Calculated properties

formula & symmetry & system & theory & remark & result \\
\hline
trigonal CsGeBiBr$_{6}$ & No. 149 & $\mathrm{Sb_{Bi}}$, x_Sb = 25% & HSE06 hybrid DFT & - & a-axis lattice constant 7.350 Å; c-axis length 8.176 Å; mean distance between the dopant and its 6 nearest neighbours 2.817 Å; ΔV$_{atom}$/V$_{atom}$ -0.521 % \\
hexagonal HfCu$_{2}$Al & No. 194 & neutral $\mathrm{Al_{Hf}}$, 32-site supercell & r2SCAN+D3(BJ)-ATM & - & average DOS within approximately ±0.4 eV of the Fermi level 0.354 states/eV per atom \\
hexagonal MnFe$_{6}$Ge$_{6}$ & No. 191 & - & MACE-MPA-0 (machine-learned potential) & - & lowest optical phonon frequency at Γ (imaginary shown as negative) 51.58 cm⁻¹ \\
C15 ZrMo$_{2}$ & No. 227 & $\mathrm{Ta_{Zr}}$, on 1 of 8 sublattice sites & DFT (PBEsol) & - & average DOS within approximately ±0.4 eV of the Fermi level 0.622 states/eV per atom \\
trigonal SnGeSi$_{4}$ & No. 164 & neutral $\mathrm{Ge_{i}}$, vs. pure elements, 36 atoms/cell & revTPSS & doubtful: it includes the strain energy of another functional's geometry & E$_{f}$ 2.3 eV \\
trigonal HfTi$_{4}$Te$_{10}$ & No. 164 & $\mathrm{As_{Te}}$ (site 5 of 5), on 1 of 30 sublattice sites & r2SCAN+D3(BJ) & - & average DOS within approximately ±0.4 eV of the Fermi level 0.398 states/eV per atom \\
monoclinic W$_{4}$STe$_{7}$ & No. 8 & $\mathrm{Cl_{Te}}$ (site 2 of 7), on 1 of 14 sublattice sites & r2SCAN meta-GGA & doubtful: it includes the strain energy of another functional's geometry & substitution energy E$_{sub}$ 0.3 eV \\
orthorhombic Ti$_{3}$Ru$_{2}$NiGa$_{2}$Al & No. 38 & - & DFT (PBEsol) & - & formation energy -0.6 eV atom⁻¹ \\
rhombohedral LaRh$_{6}$Se$_{8}$ & No. 148 & neutral $\mathrm{V_{Se}}$ (3-fold site), vs. pure elements, 30 atoms/cell & r2SCAN-L & doubtful: it includes the strain energy of another functional's geometry & E$_{f}$ 2.0 eV \\
trigonal Sr$_{2}$NiCu$_{3}$Si$_{2}$ & No. 156 & neutral $\mathrm{B_{i}}$, vs. pure elements, 32 atoms/cell & DFT (PBEsol) & - & E$_{f}$ 1.5 eV \\
hexagonal KPbP & No. 186 & $\mathrm{C_{P}}$, x_C = 25% & DFT (PBEsol) & doubtful & total magnetization of the cell 0.225 μ_B; largest local magnetic moment (spin contribution) 0.130 μ_B \\
tetragonal Ti$_{4}$VFe$_{5}$ (101) surface & No. 123 & t$_{film}$ = 11.4 Å & r2SCAN meta-GGA & doubtful & work function Φ 3.8 eV \\